{"compound": "Re4Al3Si5", "space_group": "Pmm2", "method": "r2SCAN", "formation energy [eV per atom]": -0.41}
{"compound": "N2SeTi2", "space_group": "No. 164", "system": "non-spin-polarized", "method": "r2SCAN+rVV10", "formation energy [eV per atom]": -1.56}
{"compound": "AcGaGe3Rh6", "space_group": "No. 38", "method": "r2SCAN", "formation energy [eV per atom]": -0.74}
{"compound": "β-BiCsS2", "space_group": "No. 14", "method": "r2SCAN+rVV10", "formation energy [eV per atom]": -0.91}
{"compound": "Al12Re", "space_group": "No. 204", "method": "r2SCAN", "formation energy [eV per atom]": -0.14}
{"compound": "Br2OSn", "space_group": "No. 12", "method": "r2SCAN+rVV10", "formation energy [eV per atom]": -1.11}
{"compound": "BaSi6Th2", "space_group": "No. 191", "method": "r2SCAN+rVV10", "formation energy [eV per atom]": -0.55}
{"compound": "FeBrCl", "space_group": "Pmm2", "method": "r2SCAN+rVV10", "formation energy [eV per atom]": -0.86}